Calculated properties

tetragonal Fe4CoGa4 intermetallic (space group I4/mmm) by r2SCAN → total magnetic moment per atom 1.28 μ_B/atom
orthorhombic Zr4Mn3Fe2Ni2Ru (space group Amm2) by r2SCAN → total magnetic moment per atom 0.00 μ_B/atom
tetragonal sodium nickel vanadium oxide NaNiVO4 (space group P4122) by r2SCAN → total magnetic moment per atom 0.00 μ_B/atom
Ag3AsO4 (space group I-42m) by r2SCAN → total magnetic moment per atom 0.00 μ_B/atom
orthorhombic Ba6Ca2HgSe3O18 (space group Immm) by HSE06 → total magnetic moment per atom 0.00 μ_B/atom
monoclinic KCuU2V2O12 (space group P21/c) by r2SCAN → total magnetic moment per atom 0.00 μ_B/atom
rhombohedral calcium iron oxide Ca2Fe6O11 (space group R32) by r2SCAN+U (remark: the magnetic order is undecided) → total magnetic moment per atom 0.70 μ_B/atom
rhombohedral strontium hafnium nitride SrHf3N4 (space group R-3m) by r2SCAN → total magnetic moment per atom 0.00 μ_B/atom
orthorhombic Bi2SeS2 (space group Pnma) by r2SCAN+D4 → total magnetic moment per atom 0.00 μ_B/atom
monoclinic lanthanum gold oxide LaAu3O6 (space group C2/c) by r2SCAN → total magnetic moment per atom 0.00 μ_B/atom
tetragonal GdPS4 (space group I41/acd) by r2SCAN (remark: the magnetic order is undecided) → total magnetic moment per atom 0.00 μ_B/atom
hexagonal tantalum niobium boride TaNbB4 (space group P6/mmm) by r2SCAN → total magnetic moment per atom 0.00 μ_B/atom
monoclinic vanadium zinc silicide V4ZnSi7 (space group C2/c) by r2SCAN → total magnetic moment per atom 0.00 μ_B/atom
monoclinic GeSi4H2Cl (space group C2/m) by r2SCAN+rVV10 → total magnetic moment per atom 0.00 μ_B/atom
orthorhombic vanadium rhenium nitride VReN3 (space group Cmcm) by r2SCAN → total magnetic moment per atom 0.20 μ_B/atom
rhombohedral La2GeTe (space group R-3m) by r2SCAN → total magnetic moment per atom 0.00 μ_B/atom
tetragonal HfCd intermetallic (space group P4mm) by r2SCAN → total magnetic moment per atom 0.00 μ_B/atom
tetragonal Mg4MoZn5Sn6As16 (space group P-4) by r2SCAN+rVV10 → total magnetic moment per atom 0.00 μ_B/atom
In3TaO7 (space group P-1) by r2SCAN → total magnetic moment per atom 0.00 μ_B/atom
trigonal sodium gallium hafnium nitride NaGa2Hf2N5 (space group P3m1) by r2SCAN → total magnetic moment per atom 0.00 μ_B/atom
monoclinic titanium molybdenum nitride Ti8Mo3N12 (space group C2/m) by r2SCAN → total magnetic moment per atom 0.00 μ_B/atom
orthorhombic strontium copper silicide SrCuSi (space group Immm) by r2SCAN → total magnetic moment per atom 0.00 μ_B/atom
orthorhombic Li4AgGaAs2Se (space group Cccm) by HSE06 → total magnetic moment per atom 0.00 μ_B/atom
Zr2NiSi4SbTe (space group Cmmm) by r2SCAN → total magnetic moment per atom 0.00 μ_B/atom